[PBEsol] YNiPt4 in Cmmm: mean distance from Pt to its 6 nearest neighbours = 2.630 Å
[rev-vdW-DF2] Pt4SSe4Te3 in Pm: mean distance from Pt to its 6 nearest neighbours = 2.655 Å
[PBE+D3(BJ)] TiPtSe4 in C2/m: mean distance from Pt to its 6 nearest neighbours = 2.539 Å, mean distance from Ti to its 6 nearest neighbours = 2.555 Å
[r²SCAN] PdPtAs4 in P21/c: mean distance from Pt to its 6 nearest neighbours = 2.511 Å, mean distance from Pd to its 6 nearest neighbours = 2.515 Å